Formula, Space group, System, Theory, Remark, Isotropic ⁹¹Zr hyperfine coupling a [MHz]
monoclinic ZrO2, P21/c, "F on O's site next to Ga on Zr's site, charge +1, spin 1/2, on the O site with 3 Zr at a mean 2.09 Å, about C1 symmetry, nucleus: Zr with 7 O at 2.04 to 2.33 Å, 2.33 Å from the atom with the most spin", r²SCAN on HSE06 geometries, "a lower, rearranged state exists; the isotropic part is numerically unsure by about 3 MHz; the isotropic part lacks core polarization; in a test radical the isotropic part was over 25% off the all-electron value", 6.84
ordered Hf0.5Zr0.5O2, Pc, "(Al_{Zr} + La_{Zr}) complex, polar orthorhombic phase, Hf and Zr in alternate (001) planes, charge -1, spin 1/2, about C1 symmetry, nucleus: Zr with 7 O at 2.06 to 2.22 Å, 2.15 Å from the atom with the most spin", HSE, this charge is never the stable one; the isotropic part is numerically unsure by about 3 MHz; the isotropic part lacks core polarization, 6.84